Q: What does DFT-r2SCAN give for Hf3MoMn8 (space group No. 1) (remark: metallic, and in good metals electrons carry most of the heat)?
A: The bulk over shear modulus is 1.00, the longitudinal sound speed is 4.67 km/s, the transverse sound speed is 3.06 km/s, the mean sound speed is 3.35 km/s, the Debye temperature is 403 K and the minimum lattice thermal conductivity is 0.98 W/(m K).